Simulation summary

According to MN15-L, Zr$_2$N [P4$_2$/mnm] has a density of states within about 0.2 eV of the Fermi energy of 0.482 states/eV per atom.